First-principles data

Formula & Symmetry & System & Functional & Result & experiment \\
\hline
AlLiCs2F6 & Fm-3m & - & HSE06 & calculated E_g^dir 9.28 eV; mass density 4.41 g/cc; E_compound − E_competing phases 91 meV atom⁻¹ & - \\
Ga2VO8P & C2 & - & r2SCAN+U & volume 15.2 Å3/atom & - \\
TiAg2Tl2S4 & I-42m & - & r2SCAN+rVV10 & heat of formation -0.66 eV atom⁻¹ & - \\
MnTlTe2 & P-3m1 & - & r2SCAN & heat of formation -0.43 eV atom⁻¹ & - \\
NiZr6Sb2 & P-62m & - & r2SCAN & −ΔE_rxn for H2 uptake 1.56 eV per molecule; first-step gravimetric H2 capacity 0.55 % & - \\
MoAlRbI7 & C2/m & - & r2SCAN+rVV10 & maximum on-site magnetic moment 2.15 Bohr magnetons; saturation magnetisation μ_0M_s 0.00 T; E(lowest non-FM order) − E(FM) -214 meV per magnetic atom & - \\
AuAtO2 & C2/m & - & r2SCAN+D4 & heat of formation -0.03 eV atom⁻¹ & - \\
FeCoF6 & P21/c & transition: Néel & r2SCAN+U fit to orders, Monte Carlo & Néel point from a spin-model fit to magnetic orders 385 K & - \\
Mn5SrO6 & C2 & - & r2SCAN+U & maximum on-site magnetic moment 4.00 Bohr magnetons; saturation magnetisation μ_0M_s 0.00 T; E(lowest non-FM order) − E(FM) -139 meV per magnetic atom & - \\
Mg3BaSiN4 & P-1 & - & r2SCAN & compression modulus 101 GPa & - \\
Y2NCl3 & C2/c & - & HSE06 & calculated band gap 4.95 eV & - \\
ZnPd2Ni & P4/mmm & - & r2SCAN & volume 13.4 Å3/atom & - \\
PdClF & I41 & - & r2SCAN+rVV10 & volume 17.9 Å3/atom & - \\
MoO5P & Cc & - & r2SCAN+U & maximum on-site magnetic moment 0.43 Bohr magnetons; saturation magnetisation μ_0M_s 0.00 T; E(lowest non-FM order) − E(FM) -5.7 meV per magnetic atom & - \\
Mn2Li3O5 & C2/m & - & a test of r2SCAN+U's magnetic order (no splitting calculated) & mean AM spin splitting at the HSE06 level 0.000 eV & - \\
BiOF & I4mm & - & PBE & mass density 8.25 g/cc; E_compound − E_competing phases 79 meV atom⁻¹; E_coh 3.99 eV atom⁻¹ & BiOF (zavaritskite, P4/nmm): density 9.21 g/cm³ (from X-ray cell) \\